Computed values

Q: What does hybrid DFT (HSE06) give for Au4Pb in I4/mmm (remark: doubtful: it includes the strain energy of another functional's geometry)?
A: The E_form is 0.23 eV/atom.

Task: estimate the hybrid DFT (HSE06) result for Pd3Sn in Fm-3m (remark: doubtful: it includes the strain energy of another functional's geometry).
Answer: E_form -0.65 eV/atom

Q: What does hybrid DFT (HSE06) give for Ru4IrCoSi2 in P-4m2 (remark: doubtful)?
A: The E_form is -0.19 eV/atom.

Q: What does DFT-PBEsol give for AgGaO2 in P3m1?
A: The E_form is -1.22 eV/atom.